With r2SCAN meta-GGA, we obtain for the (110) surface of ZnBeGe2N4 [I-4] (ending in ZnGeN2 over N, from the bulk band edges) a CBM depth below vacuum of 3.09 eV. Calculations on the (0 0 1) face of monoclinic AgB₄O₆F [C2, No. 5] (top layer F, then B, from the bulk band edges) with r2SCAN meta-GGA yield a CBM depth below vacuum of 3.60 eV. Calculations on the (1 1 0) face of inverse spinel zinc orthostannate [P4₁22, No. 91] (top layer half a plane of Zn, then ZnO, from the bulk band edges) with HSE06 hybrid DFT yield a CBM depth below vacuum of 3.94 eV. In the lab, Zn2SnO4 (Fd-3m) shows an electron affinity of 4.33 eV. With HSE06 hybrid DFT, we obtain for the (0 1 0) face of orthorhombic BaCaMgSbAs [Cmc2₁, No. 36] (top layer Ba, then Sb, from the bulk band edges) a CBM depth below vacuum of 2.04 eV. With HSE06 hybrid DFT, we obtain for the (1 0 0) face of tetragonal Ga₂TeSe₄ [I4/m, No. 87] (top layer 2 Se, then Ga₂Te, from the bulk band edges) a CBM depth below vacuum of 4.24 eV. Calculations on the (10-10) surface of CdI2-type GeI2 [P-3m1] (ending in I over Ge, from the bulk band edges) with HSE06 hybrid DFT yield a CBM depth below vacuum of 3.60 eV. With HSE06 hybrid DFT, we obtain for the (10-2) surface of KHC2O4 [P21/c] (ending in K over HCO3, from the bulk band edges) a CBM depth below vacuum of 2.39 eV. Calculations on the (1 0 0) face of monoclinic Gd₅V₂O₁₂ [C2, No. 5] (top layer 2 Gd, then 4 O, from the bulk band edges) with r²SCAN+U yield a CBM depth below vacuum of 1.70 eV. With HSE06 hybrid DFT, we obtain for the (011̄2) face of rhombohedral Ba₃Ta₂O₈ [R3̄m, No. 166] (top layer O, then Ba, from the bulk band edges) a CBM depth below vacuum of 0.44 eV. Calculations on the (011) surface of Rb2C6O4Br2·2H2O [P21/c] (ending in H over Rb, from the bulk band edges) with HSE06 hybrid DFT yield a CBM depth below vacuum of 2.61 eV. With r2SCAN meta-GGA, we obtain for the (1 1 0) face of orthorhombic SnP₂N₄ [Cmm2, No. 35] (top layer half a plane of Sn₂N₄, then 2 N, from the bulk band edges) a CBM depth below vacuum of 3.21 eV. With r2SCAN meta-GGA, we obtain for the (1 0 1) face of tetragonal Zr₃GeO₈ [I4̄2m, No. 121] (top layer O, then Zr, from the bulk band edges) a CBM depth below vacuum of 1.96 eV.